According to r2SCAN on HSE06 geometries, a lutetium substitutional on hafnium in monoclinic hafnium oxide (charge 0, spin 1/2, about C1 symmetry, nucleus: O with 2 Hf at 2.00 to 2.09 Å and 1 Lu at 2.14 Å, 2.86 Å from the atom with the most spin) (remark: a lower, rearranged state exists; in a test radical the isotropic part was over 25% off the all-electron value) has an isotropic ¹⁷O hyperfine constant A_iso of -7.34 MHz and an anisotropic part b of the ¹⁷O hyperfine interaction (A∥ = a_iso + 2b) of -6.73 MHz.